Computed values

transition-state theory on HSE06-D3(BJ)//r2SCAN+rVV10 with a CCSD(T) cluster correction run on α-cristobalite SiO2(101) with 4.9 Si-H per nm², etch step (*O)3SiH + HCl(g) → (*O)2SiHCl + *OH (HCl breaking the Si-O back bond), 1.63 nm² cell (remark: r2SCAN+rVV10 missed its lab check on barriers) finished: log10 of the rate of crossing the barrier in s⁻¹ (from the gas at 1 Torr, per free site, 25 °C) = -20.4, log10 of the rate of crossing the barrier in s⁻¹ (from the gas at 1 Torr, per free site, 250 °C) = -10.7, log10 of the rate of crossing the barrier in s⁻¹ (from the gas at 1 Torr, per free site, 600 °C) = -5.4, log10 of the rate constant of crossing the barrier in s⁻¹ (from the adsorbed state, 25 °C) = -14.8, log10 of the rate constant of crossing the barrier in s⁻¹ (from the adsorbed state, 250 °C) = -3.6
transition-state theory on RPBE//r2SCAN+rVV10 run on H-terminated Si0.5Ge0.5(100)-(2×1) surface with one H per dimer atom, etch step (*Ge)(*GeH)(*Si)SiH + H2O(g) → (*Ge)(*Si)SiH(OH) + *GeH2 (H2O breaking the Si-Ge dimer bond), at a site where one Si atom starts bonded to H at 1.49, Si at 2.36, Ge at 2.40, Ge at 2.45 Å, 1.22 nm² cell (remark: r2SCAN+rVV10 missed its lab check on barriers; one random arrangement of the alloy) finished: log10 of the rate of crossing the barrier in s⁻¹ (from the gas at 1 Torr, per free site, 25 °C) = -20.0, log10 of the rate of crossing the barrier in s⁻¹ (from the gas at 1 Torr, per free site, 250 °C) = -10.2, log10 of the rate of crossing the barrier in s⁻¹ (from the gas at 1 Torr, per free site, 600 °C) = -4.9
transition-state theory on rev-vdW-DF2//r2SCAN+rVV10 run on dimer-reconstructed Si(100)-(2×1) surface with each dimer atom capped by one H, etch step Cl2(g) → Cl (on a further Si and a further Si) + Cl (on a further Si), with the surface's Si-Si parted (the first reaction of Cl2 near the Si-Si back bond of (*Si)SiCl3; once the site has reacted with 2 HCl), 1.18 nm² cell (remark: r2SCAN+rVV10 missed its lab check on barriers; a lower path may exist; another bond may react more easily) finished: log10 of the rate of crossing the barrier in s⁻¹ (from the gas at 1 Torr, per free site, 25 °C) = 0.7, log10 of the rate of crossing the barrier in s⁻¹ (from the gas at 1 Torr, per free site, 250 °C) = 1.5, log10 of the rate of crossing the barrier in s⁻¹ (from the gas at 1 Torr, per free site, 600 °C) = 2.0, log10 of the rate constant of crossing the barrier in s⁻¹ (from the adsorbed state, 25 °C) = 6.6, log10 of the rate constant of crossing the barrier in s⁻¹ (from the adsorbed state, 250 °C) = 8.8, log10 of the rate constant of crossing the barrier in s⁻¹ (from the adsorbed state, 600 °C) = 10.0
transition-state theory on rev-vdW-DF2//r2SCAN+rVV10 run on Cl-terminated Ge(001)-(2×1), reaction H2(g) + Cl* → H* + HCl(g) (exchange with a surface group; the two bonds swap partners) at a surface Ge atom, 2.56 nm² cell (remark: not checked against measurements) finished: log10 of the rate of crossing the barrier in s⁻¹ (from the gas at 1 Torr, per free site, 300 °C) = -10.1, log10 of the rate of crossing the barrier in s⁻¹ (from the gas at 1 Torr, per free site, 400 °C) = -8.0, log10 of the rate of crossing the barrier in s⁻¹ (from the gas at 1 Torr, per free site, 500 °C) = -6.4